Calculated properties

## product complex of the gas-phase ligand exchange Ru(acac)3 + BH3 → RuH(acac)2 + BH2OC(CH3)(CHC(CH3)(O)), doublet; acac: acetylacetonate
ωB97X-D3(BJ) results
d(B–O) for the bond formed by the reaction: 1.53 Å
B-O Mayer bond order (bond formed by the reaction): 1.57

## first transition state in the aqueous cleavage of the B-O bond of B(OH)F-OSi(OH)3 (a cluster model of borosilicate glass) by H2F3⁻, 3 further explicit waters, etchant at 1 mol/L, associative path; at this point: B-F forms and 2 H transfers
B3LYP-D4/C-PCM results
boron–oxygen separation along the bond to the leaving group: 1.354 Å
magnitude of the unstable-mode frequency: 160 1/cm
boron–fluorine separation along the forming bond: 2.155 Å
entering group–reaction centre–leaving group angle: 99 °

## intermediate in the aqueous cleavage of the B-O bond of B(OH)F-OSi(OH)3 (a cluster model of borosilicate glass) by OH⁻ with N(CH3)4⁺, 3 further explicit waters, etchant at 1 mol/L, its parts already together, associative path; at this point: adduct
B3LYP-D4/C-PCM results
boron–oxygen separation along the bond to the leaving group: 1.452 Å

## third transition state in the aqueous cleavage of the B-O bond of B(OH)2-OSi(OH)3 (a cluster model of borosilicate glass) by acid hydrolysis with H3O⁺, 6 further explicit waters, etchant at 1 mol/L, associative path; at this point: B-O breaks and H transfer
B3LYP-D4/C-PCM results
boron–oxygen separation along the bond to the leaving group: 1.661 Å
magnitude of the unstable-mode frequency: 557 1/cm